Simulation summary

OH-terminated m-ZrO2(-111) (4.5 bridging OH nm⁻²), surface Zr atom (bonded to 6 O, and to F of the adsorbate; 1.6 Å below the adsorbate-free surface's top heavy atom; one of 2 alike) beside intact adsorbed HfF4, coverage = 0.75/nm2 by r2SCAN ΔSCF on r2SCAN+rVV10 geometries (remark: its lab check passed, but had no case like this; a bond of the surface opens; less sure for a transition metal in a compound) -> zirconium 3d5/2 core-electron binding energy shift (ΔCEBE) from the same level in the substrate 0.09 eV, initial-state part of BE(Zr 3d5/2) − BE(substrate Zr 3d5/2) -0.05 eV, relaxation contribution to the Zr 3d5/2 chemical shift with respect to the substrate peak 0.14 eV